Computed values

Formula	Space group	Case	Theory	Remark	Result
spinel Co2GeO4	-	-	HSE06	-	cell volume per atom 10.3 Å³ per atom
Ir2Ni	Immm	(110)-oriented surface	RPBE	-	RPBE adsorption energy of H -0.37 eV; adsorption energy of CH3 calculated with the RPBE functional 0.67 eV; RPBE adsorption energy difference ΔE_H − ΔE_CH3 -1.04 eV
ordered BiTe0.5S2.5	Cmcm	-	HSE06 with spin-orbit coupling	-	calculated energy gap 0.62 eV
OsSbTe	P2_1/c	-	r2SCAN	no self-trapped carrier was found	self-trapping energy EST of a hole 0.00 eV